Simulation summary

## polar orthorhombic (Pca21) HfO2 with Gd on 6.25% of the cation sites, Ce on 3.12% of the cation sites and compensating vacancies on 1.56% of the O sites, stress-free, one quasi-random Hf29Gd2CeO63 cell, single domain, axis 1 the long one and 3 along the polarization as counted from fluorite
PBEsol results
remark: not checked against measurements
piezoelectric constant e33: -1.28 C/m²
piezoelectric constant e31: -1.25 C/m²
piezoelectric constant e32: -1.37 C/m²
piezoelectric constant e15: -0.15 C/m²
piezoelectric constant e24: 0.66 C/m²

## polar orthorhombic (Pca21) HfO₂ with Ca on 3.12% of the cation sites and compensating vacancies on 1.56% of the O sites, biaxially strained (+1%) (111) film, one Hf₃₁CaO₆₃ special quasi-random supercell, monodomain state, direction 1 the long axis and direction 3 the polar axis, with P measured from fluorite
r²SCAN+rVV10 results
remark: not checked against measurements
piezoelectric constant e33: -1.22 C/m²
piezoelectric constant e31: -1.64 C/m²
piezoelectric constant e32: -1.46 C/m²
piezoelectric constant e15: -0.27 C/m²
piezoelectric constant e24: 0.58 C/m²

## polar orthorhombic (Pca21) HfO₂ with Y on 6.25% of the cation sites and compensating vacancies on 1.56% of the O sites, biaxially strained (+3%) (111) film, one Hf₃₀Y₂O₆₃ special quasi-random supercell, monodomain state, direction 1 the long axis and direction 3 the polar axis, with P measured from fluorite
LDA results
remark: not checked against measurements; functionals disagree widely
piezoelectric constant e33: -1.62 C/m²

## polar orthorhombic Hf₀.₅Zr₀.₅O₂ (space group Pca2_1) with 12.5% of the cations replaced by V and 6.25% of the anions replaced by N, unstressed, one Hf₁₄Zr₁₄V₄O₆₀N₄ special quasi-random structure, single-domain, long axis labelled 1, positive 3 along the polarization relative to the fluorite parent phase
r2SCAN results
remark: not checked against measurements; the polar phase is strongly distorted
piezoelectric constant e33: -2.06 C/m²
piezoelectric constant e31: -3.04 C/m²
piezoelectric constant e32: -1.50 C/m²
piezoelectric constant e15: -0.53 C/m²
piezoelectric constant e24: 0.59 C/m²

## wurtzite AlN containing 25 at.% scandium relative to total cations, (0001) film, equibiaxial strain +1%, one SQS realization (Al₃₆Sc₁₂N₄₈), single polarization domain
PBEsol results
remark: not checked against measurements
piezoelectric constant e33: 2.72 C/m²
piezoelectric constant e31: -0.73 C/m²
piezoelectric constant e15: -0.21 C/m²
piezoelectric constant e31,f of a clamped film: -2.46 C/m²

## wurtzite GaN containing 33.3 at.% indium relative to total cations, (0001) film, equibiaxial strain -1%, one SQS realization (Ga₃₂In₁₆N₄₈), single polarization domain
PBEsol results
remark: not checked against measurements
piezoelectric constant e33: 0.79 C/m²
piezoelectric constant e31: -0.59 C/m²
piezoelectric constant e15: -0.39 C/m²
piezoelectric constant e31,f of a clamped film: -0.82 C/m²

## wurtzite AlN doped with O (6.25% of anion sites), charge-compensated by cation vacancies (2.08% of cation sites), (0001) film at -3% biaxial strain, Al47N45O3 cell, single domain
r²SCAN+rVV10 results
remark: not checked against measurements
piezoelectric constant e33: 1.00 C/m²
piezoelectric constant e31: -0.79 C/m²
piezoelectric constant e15: -0.53 C/m²
piezoelectric constant e31,f of a clamped film: -1.03 C/m²

## wurtzite AlN carrying Ca on the cation sublattice at 8.33% site occupancy and O on the anion sublattice at 8.33% site occupancy, cell and ions relaxed to zero stress, one Al₄₄Ca₄N₄₄O₄ SQS cell, single ferroelectric domain
r2SCAN results
remark: not checked against measurements
piezoelectric constant e33: 1.61 C/m²
piezoelectric constant e31: -0.62 C/m²
piezoelectric constant e15: -0.32 C/m²
piezoelectric constant e31,f of a clamped film: -1.17 C/m²

## wurtzite AlN containing 8.33 at.% scandium relative to total cations, (0001) film, equibiaxial strain +3%, one SQS realization (Al₄₄Sc₄N₄₈), single polarization domain
PBEsol results
remark: not checked against measurements
piezoelectric constant e33: 2.66 C/m²
piezoelectric constant e31: -0.55 C/m²
piezoelectric constant e15: -0.13 C/m²
piezoelectric constant e31,f of a clamped film: -1.94 C/m²

## wurtzite GaN with Ca on 8.33% of the cation sites and Si on 8.33% of the cation sites, stress-free, one quasi-random Ga40Ca4Si4N48 cell, single domain
r²SCAN+rVV10 results
remark: not checked against measurements
piezoelectric constant e33: 0.80 C/m²
piezoelectric constant e31: -0.40 C/m²
piezoelectric constant e15: -0.35 C/m²
piezoelectric constant e31,f of a clamped film: -0.65 C/m²

## polar orthorhombic (Pca21) ZrO₂ with Ba on 6.25% of the cation sites and compensating vacancies on 3.12% of the O sites, biaxially strained (-2%) (001) film, one Zr₃₀Ba₂O₆₂ special quasi-random supercell, monodomain state, direction 1 the long axis and direction 3 the polar axis, with P measured from fluorite
PBEsol results
remark: not checked against measurements; functionals disagree widely
piezoelectric constant e33: -1.09 C/m²

## wurtzite Ga₀.₇₅Sc₀.₂₅N containing 12.5 at.% lutetium relative to total cations, cell and ions relaxed to zero stress, one Ga₃₀Sc₁₂Lu₆N₄₈ SQS cell, single ferroelectric domain
HSE06 results
remark: not checked against measurements
piezoelectric constant e33: 2.11 C/m²
piezoelectric constant e31: -0.59 C/m²
piezoelectric constant e15: -0.22 C/m²
piezoelectric constant e31,f of a clamped film: -1.87 C/m²

## polar orthorhombic HfO₂ (space group Pca2_1) with 3.12% of the cations replaced by Sc and 1.56% of the anions replaced by F, unstressed, one Hf₃₁ScO₆₃F special quasi-random structure, single-domain, long axis labelled 1, positive 3 along the polarization relative to the fluorite parent phase
LDA results
remark: not checked against measurements
piezoelectric constant e33: -1.41 C/m²
piezoelectric constant e31: -1.25 C/m²
piezoelectric constant e32: -1.34 C/m²
piezoelectric constant e15: -0.17 C/m²
piezoelectric constant e24: 0.68 C/m²

## wz-AlN with Zr and compensating vacancies on 6.25% and 2.08% of the cation lattice sites, respectively, (0001) film, equibiaxial strain +1%, one SQS realization (Al₄₄Zr₃N₄₈), single polarization domain
LDA results
remark: not checked against measurements
piezoelectric constant e33: 2.44 C/m²
piezoelectric constant e31: -0.63 C/m²
piezoelectric constant e15: -0.26 C/m²
piezoelectric constant e31,f of a clamped film: -1.65 C/m²

## wurtzite Al₀.₇₅Sc₀.₂₅N containing 16.7 at.% lanthanum relative to total cations, (0001) film, equibiaxial strain 0%, one SQS realization (Al₂₈Sc₁₂La₈N₄₈), single polarization domain
PBEsol results
remark: not checked against measurements
piezoelectric constant e33: 2.16 C/m²
piezoelectric constant e31: -0.71 C/m²
piezoelectric constant e15: -0.57 C/m²
piezoelectric constant e31,f of a clamped film: -1.97 C/m²

## polar orthorhombic (Pca21) HfO₂ with Al on 12.5% of the cation sites and compensating vacancies on 3.12% of the O sites, biaxially strained (0%) (111) film, one Hf₂₈Al₄O₆₂ special quasi-random supercell, monodomain state, direction 1 the long axis and direction 3 the polar axis, with P measured from fluorite
LDA results
remark: not checked against measurements; a more distorted form of the stress-free polar phase is lower
piezoelectric constant e33: -2.09 C/m²
piezoelectric constant e31: -1.47 C/m²
piezoelectric constant e32: -1.48 C/m²
piezoelectric constant e15: -0.06 C/m²
piezoelectric constant e24: 0.58 C/m²

## wurtzite AlN doped with In (16.7% of all cation sites), with the dopants filling adjacent c-planes in sequence, monodomain state, Al₄₀In₈N₄₈ cell at its equilibrium lattice parameters
LDA results
remark: not checked against measurements
piezoelectric constant e33: 1.41 C/m²
piezoelectric constant e31: -0.61 C/m²
piezoelectric constant e15: -0.41 C/m²
piezoelectric constant e31,f of a clamped film: -1.04 C/m²

## wurtzite AlN containing 16.7 at.% lanthanum relative to total cations, (0001) film, equibiaxial strain 0%, one SQS realization (Al₄₀La₈N₄₈), single polarization domain
r2SCAN results
remark: not checked against measurements
piezoelectric constant e33: 1.11 C/m²
piezoelectric constant e31: -0.57 C/m²
piezoelectric constant e15: -0.54 C/m²
piezoelectric constant e31,f of a clamped film: -0.94 C/m²

## Mg/Mo co-substituted wurtzite AlN with cation-site fractions of 12.5% Mg and 4.17% Mo, cell and ions relaxed to zero stress, one Al₄₀Mg₆Mo₂N₄₈ SQS cell, single ferroelectric domain
PBEsol results
remark: not checked against measurements
piezoelectric constant e33: 1.96 C/m²
piezoelectric constant e31: -0.64 C/m²
piezoelectric constant e15: -0.29 C/m²
piezoelectric constant e31,f of a clamped film: -1.44 C/m²

## wurtzite ZnO with Ca on 8.33% of the cation sites, (0001) film at -1% biaxial strain, one quasi-random Zn44Ca4O48 cell, single domain
r²SCAN+rVV10 results
remark: not checked against measurements
piezoelectric constant e33: 1.33 C/m²
piezoelectric constant e31: -0.72 C/m²
piezoelectric constant e15: -0.54 C/m²
piezoelectric constant e31,f of a clamped film: -1.49 C/m²

## wurtzite Al₀.₈₃Sc₀.₁₇N containing 2.08 at.% yttrium relative to total cations, cell and ions relaxed to zero stress, one Al₃₉Sc₈YN₄₈ SQS cell, single ferroelectric domain
HSE06 results
remark: not checked against measurements
piezoelectric constant e33: 1.97 C/m²
piezoelectric constant e31: -0.67 C/m²
piezoelectric constant e15: -0.31 C/m²
piezoelectric constant e31,f of a clamped film: -1.57 C/m²

## wurtzite Al0.75Sc0.25N with Ca on 6.25% of the cation sites and compensating vacancies on 2.08% of the N sites, stress-free, one quasi-random Al33Sc12Ca3N47 cell, single domain
r²SCAN+rVV10 results
remark: not checked against measurements
piezoelectric constant e33: 2.57 C/m²
piezoelectric constant e31: -0.61 C/m²
piezoelectric constant e15: -0.33 C/m²
piezoelectric constant e31,f of a clamped film: -2.02 C/m²

## polar orthorhombic (Pca21) HfO2 with La on 12.5% of the cation sites and compensating vacancies on 3.12% of the O sites, (001) film at 0% biaxial strain, one quasi-random Hf28La4O62 cell, single domain, axis 1 the long one and 3 along the polarization as counted from fluorite
r2SCAN results
remark: not checked against measurements
piezoelectric constant e33: -0.64 C/m²
piezoelectric constant e31: -1.36 C/m²
piezoelectric constant e32: -1.33 C/m²
piezoelectric constant e15: -0.16 C/m²
piezoelectric constant e24: 0.47 C/m²

## Ge-doped polar orthorhombic ZrO₂ (Pca2₁) with Ge on 6.25% of cation sites, biaxially strained (-2%) (001) film, one Zr₃₀Ge₂O₆₄ special quasi-random supercell, monodomain state, direction 1 the long axis and direction 3 the polar axis, with P measured from fluorite
PBEsol results
remark: not checked against measurements
piezoelectric constant e33: -1.19 C/m²
piezoelectric constant e31: -1.30 C/m²
piezoelectric constant e32: -2.18 C/m²
piezoelectric constant e15: -0.13 C/m²
piezoelectric constant e24: 0.98 C/m²